DFT results

Q: What does one-shot HSE06 on r2SCAN+rVV10 orbitals and geometries give for a vacuum-separated ZrO$_2$ ($\bar{1}$11) slab containing 6 cation layers and constructed from the monoclinic structure (space group P21/c) (bare, doped with 1 Al for Zr and 1 F for O per 44 Å² cell, dopants in the outermost cation layer) (remark: the same calculation in r2SCAN+rVV10 missed its lab check)?
A: The Al segregation energy with respect to the middle of the slab (negative values favor segregation) is -1.070 eV per Al.